{"formula": "film of tetragonal Ta5Si3 (110) on monoclinic In6S7 (001)", "xc": "r2SCAN+rVV10", "shortest nearest-neighbor distance across the interface [angstrom]": 2.43, "interfacial dipole shift [eV]": -0.618}
{"formula": "film of orthorhombic LaGaO3 (110) on orthorhombic Si2N2O (100)", "xc": "r2SCAN+rVV10", "shortest nearest-neighbor distance across the interface [angstrom]": 1.63}
{"formula": "film of α-Ti2Se (100) on tetragonal HgCdTe2 (100) [zincblende (110)]", "xc": "r2SCAN+rVV10", "shortest nearest-neighbor distance across the interface [angstrom]": 2.69, "interfacial dipole shift [eV]": -0.441}
{"formula": "film of hexagonal Nb2AlC (0001) on cubic Cs2PbCl6 (111)", "xc": "r2SCAN+rVV10", "shortest nearest-neighbor distance across the interface [angstrom]": 2.51, "interfacial dipole shift [eV]": -0.134}
{"formula": "film of orthorhombic Cu3Sn (100) on orthorhombic SrCaGe (001)", "xc": "r2SCAN+rVV10", "shortest nearest-neighbor distance across the interface [angstrom]": 2.48, "interfacial dipole shift [eV]": 2.44}
{"formula": "film of cubic KBr (100) on tetragonal BaAu2O4 (112)", "xc": "r2SCAN+rVV10", "shortest nearest-neighbor distance across the interface [angstrom]": 2.47, "interfacial dipole shift [eV]": -0.931}
{"formula": "film of orthorhombic LaOS (201) on cubic Ge (100)", "xc": "r2SCAN+rVV10", "shortest nearest-neighbor distance across the interface [angstrom]": 1.80, "interfacial dipole shift [eV]": -0.357}
{"formula": "film of tetragonal Co2B (101) on cubic GaP (110)", "xc": "r2SCAN+rVV10", "shortest nearest-neighbor distance across the interface [angstrom]": 2.11, "interfacial dipole shift [eV]": -0.167}
{"formula": "film of tetragonal WSi2 (001) on skutterudite IrSb3 (110)", "xc": "r2SCAN+rVV10", "shortest nearest-neighbor distance across the interface [angstrom]": 2.25}
{"formula": "film of cubic Fe (110) on monoclinic NbAs2 (001)", "xc": "r2SCAN+rVV10", "shortest nearest-neighbor distance across the interface [angstrom]": 2.42, "contact potential difference [eV]": 0.822}
{"formula": "film of bcc Ta (110) on rhombohedral Bi2Se3 (0001)", "xc": "r2SCAN+rVV10", "shortest nearest-neighbor distance across the interface [angstrom]": 2.53, "interfacial dipole shift [eV]": -0.0482}
{"formula": "Pnma SrRuO3(010) on Pnma CaSnO3(010)", "xc": "r2SCAN+rVV10", "shortest nearest-neighbor distance across the interface [angstrom]": 1.97, "interfacial dipole shift [eV]": 1.53}
{"formula": "film of rutile RuO2 (110) on TiO2 (110) (P42/mnm)", "xc": "r2SCAN+rVV10", "shortest nearest-neighbor distance across the interface [angstrom]": 1.96, "interfacial dipole shift [eV]": -0.788}
{"formula": "film of C15 YRh2 (110) on monoclinic InTaO4 (010), lattice match 2", "xc": "r2SCAN+rVV10", "shortest nearest-neighbor distance across the interface [angstrom]": 2.21, "interfacial dipole shift [eV]": -0.284}
{"formula": "film of hexagonal Pd2Si (10-10) on orthorhombic AlGaN2 (010) [wurtzite (10-10)]", "xc": "r2SCAN+rVV10", "shortest nearest-neighbor distance across the interface [angstrom]": 1.79, "interfacial dipole shift [eV]": 0.272}
{"formula": "film of fcc Au (110) on tetragonal AcOBr (001), lattice match 2", "xc": "r2SCAN+rVV10", "shortest nearest-neighbor distance across the interface [angstrom]": 3.18, "interfacial dipole shift [eV]": 0.310}
{"formula": "film of hexagonal Ru (10-11) on monoclinic ZnSiO3 (110), lattice match 3", "xc": "r2SCAN+rVV10", "shortest nearest-neighbor distance across the interface [angstrom]": 2.05, "interfacial dipole shift [eV]": -1.08}
{"formula": "Fm-3m ScAs(100) on F-43m InP(100)", "xc": "r2SCAN+rVV10", "shortest nearest-neighbor distance across the interface [angstrom]": 2.84}
{"formula": "film of defect chalcopyrite ZnAl2Te4 (100) on cubic Si (100), lattice match 2", "xc": "r2SCAN+rVV10", "shortest nearest-neighbor distance across the interface [angstrom]": 2.43, "interfacial dipole shift [eV]": 0.356}
{"formula": "film of TaN (10-10) (P-62m) on hexagonal Al5C3N (0001)", "xc": "r2SCAN+rVV10", "shortest nearest-neighbor distance across the interface [angstrom]": 1.98, "interfacial dipole shift [eV]": 1.58}
{"formula": "P-3m1 BaMg2Sb2(0001) on P41212 SiO2(101)", "xc": "r2SCAN+rVV10", "shortest nearest-neighbor distance across the interface [angstrom]": 1.96, "interfacial dipole shift [eV]": -2.50}
{"formula": "film of tetragonal TaP (001) on orthorhombic Ag3AsS4 (110)", "xc": "r2SCAN+rVV10", "shortest nearest-neighbor distance across the interface [angstrom]": 2.32, "interfacial dipole shift [eV]": -1.02}
{"formula": "film of hexagonal Ru7B3 (11-20) on orthorhombic ScAlN2 (010) [wurtzite (10-10)]", "xc": "r2SCAN+rVV10", "shortest nearest-neighbor distance across the interface [angstrom]": 1.45, "interfacial dipole shift [eV]": 2.18}
{"formula": "film of orthorhombic PdSi (111) on zinc-blende AlSb (110)", "xc": "r2SCAN+rVV10", "shortest nearest-neighbor distance across the interface [angstrom]": 2.53, "interfacial dipole shift [eV]": 0.103}
{"formula": "R-3m KLaTe2(11-20) on P3221 SiO2(10-11), fit 3", "xc": "r2SCAN+rVV10", "shortest nearest-neighbor distance across the interface [angstrom]": 2.24}
{"formula": "film of tetragonal Ti5Si4 (101) on γ-AgI (110)", "xc": "r2SCAN+rVV10", "shortest nearest-neighbor distance across the interface [angstrom]": 2.54, "interfacial dipole shift [eV]": -0.0533}
{"formula": "film of cubic ScAl3 (110) on trigonal SiO2 (01-11)", "xc": "r2SCAN+rVV10", "shortest nearest-neighbor distance across the interface [angstrom]": 1.79}
{"formula": "film of bcc Cr (100) on cubic Gd2O3 (110)", "xc": "r2SCAN+rVV10", "shortest nearest-neighbor distance across the interface [angstrom]": 1.97, "interfacial dipole shift [eV]": 2.53}
{"formula": "film of cubic ZrIr3 (100) on cubic SrO (100)", "xc": "r2SCAN+rVV10", "shortest nearest-neighbor distance across the interface [angstrom]": 2.24, "interfacial dipole shift [eV]": 3.19}
{"formula": "film of hexagonal C (0001) on rhombohedral MgPdF6 (0001)", "xc": "r2SCAN+rVV10", "shortest nearest-neighbor distance across the interface [angstrom]": 2.94, "interfacial dipole shift [eV]": -4.02}
{"formula": "film of L12 Ni3Si (110) on columbite MgNb2O6 (010)", "xc": "r2SCAN+rVV10", "shortest nearest-neighbor distance across the interface [angstrom]": 1.85, "interfacial dipole shift [eV]": -0.345}
{"formula": "film of fcc Au (111) on tetragonal Ba3SiO5 (112)", "xc": "r2SCAN+rVV10", "shortest nearest-neighbor distance across the interface [angstrom]": 3.15, "interfacial dipole shift [eV]": 2.60}